At the r2SCAN+rVV10 level, Ge4As2Te7 in R-3m shows a ΔE_f of -0.01 eV per atom.

According to r2SCAN+rVV10, Tl2Cu2SnTe4 in Ibam has a ΔE_f of -0.19 eV per atom.

According to r²SCAN, Sr7Al16GeSi16O64 in P1 has a ΔE_f of -3.19 eV per atom.

According to r²SCAN, zinc-blende CdTe in F-43m has a ΔE_f of -0.57 eV per atom. In experiments on CdTe (F-43m), the formation enthalpy is -24 kcal/mol (300 K).